First-principles data

compound	space group	case	functional	remark	result
Si(100)-2×1 saturated with one OH and one H per dimer (OH groups aligned on one side of the row)	-	band of the twist of CH2 bonded to C and N (the higher in wavenumber of 2 such; 2 modes per cell) at the reacting site after the step O-H* + Hf(NEtMe)4 → O-Hf(NEtMe)3* + HNEtMe, 1.2 nm² supercell	r2SCAN+rVV10	the product may have lower forms	intensity-weighted average harmonic wavenumber 1341 cm-1
β-Si3N4	P63/m	C on Si's site next to a vacancy of N, charge +1, Cs symmetry, local vibrational mode: the highest of 2, mainly a stretch of N-C	PBEsol at r2SCAN's lattice	-	harmonic vibrational frequency 1294 cm-1
monoclinic hafnium(IV) oxide	-	H interstitial complexed with an Al atom occupying a Hf lattice site, charge 0, C1 symmetry, local vibrational mode: the 2nd highest of 2, a bend or wag of H across its bond to O	r²SCAN	-	harmonic vibrational frequency 978 cm-1
hydroxylated (101) face of α-cristobalite SiO₂ with 4.9 OH nm⁻² present as single silanols	-	band of the bend of OH bonded to Si (the higher in wavenumber of 2 such; one mode per cell) at the reacting site after the step Hf-O-H* + SiCl4 → Hf-O-SiCl3* + HCl (earlier: HfCl4 binds at O-H and loses Cl as HCl, then H2O replaces the grafted group's Cl with OH, releasing HCl (three times)), 1.6 nm² supercell	r2SCAN+rVV10	such values missed their lab check in r2SCAN+rVV10; the product may have lower forms	harmonic frequency 1029 cm-1
hydroxylated α-Al2O3(0001), with 15.3 bridging OH per nm²	-	band of the C-C stretch of CH bonded to two C (the higher in wavenumber of 2 such; one mode per cell) at the reacting site after the step O-H* + Hf(MeCp)2Me(OMe) → O-Hf(MeCp)2(OMe)* + CH4, 1.4 nm² cell	rev-vdW-DF2	such values missed their lab check in r2SCAN+rVV10; the product may have lower forms	harmonic frequency 1510 cm-1
Ge(100)-(2×1), with one OH and one H on each dimer, and every OH on the same side of the row	-	band of the Ge-O stretch of OH bonded to Ge (2 modes per cell) at the reacting site before the step O-H* + Hf(NEtMe)4 → O-Hf(NEtMe)3* + HNEtMe, 1.3 nm² cell	PBEsol	-	intensity-weighted average harmonic wavenumber 632 cm-1
pristine Ru(0001)	-	band of the Ru-C stretch of CH bonded to two C and Ru (mixed with the Ru-N stretch of NH bonded to C and Ru; the lower in wavenumber of 2 such; one mode per cell) at the reacting site after the step aniline → NHPh* + H* (aniline dissociates at a bond to H), 1.0 nm² supercell	rev-vdW-DF2	such values missed their lab check in r2SCAN+rVV10; the product may have lower forms	harmonic frequency 448 cm-1
4H-carborundum	#186	H interstitial complexed with a vanadium atom occupying a Si lattice site, 4H polytype, charge +1, C1 but nearly Cs symmetry, local vibrational mode: the highest of 2, mainly a stretch of C-H	r²SCAN	rough, as the stretch pulls hard on its neighbours	harmonic vibrational frequency 3067 cm-1; harmonic vibrational frequency of the deuterated defect (H → D) 2236 cm-1; harmonic vibrational frequency with carbon-13 substituted for carbon-12 at a neighbouring site 1.09 Å from the defect's hydrogen atom 3060 cm-1
hexagonal gallium mononitride	-	native N interstitial, charge 0, Cs symmetry, local vibrational mode: the 2nd highest of 4, mostly of atoms other than the defect's N	r²SCAN	-	harmonic vibrational frequency 794 cm-1; harmonic frequency with ¹⁵N substituted for ¹⁴N at an N site 1.35 Å from the defect N atom 771 cm-1
gaseous NiI2	-	name: nickel diiodide	ωB97X-D3(BJ)	-	harmonic wave number ν̃ of vibration 1 of 4 in order of increasing energy 46 cm-1; harmonic wave number ν̃ of vibration 2 of 4 in order of increasing energy 50 cm-1; harmonic wave number ν̃ of vibration 3 of 4 in order of increasing energy 163 cm-1; harmonic wave number ν̃ of vibration 4 of 4 in order of increasing energy 371 cm-1